DFT results

Task: estimate the r²SCAN result for Ni on In's site in zinc-blende InAs [F-43m] (neutral, 3 unpaired electrons) (remark: the host's gap nearly or wholly closes in this functional).
Answer: stretching force constant between Ni and As (the 4 nearest As) 4.3 eV/Å²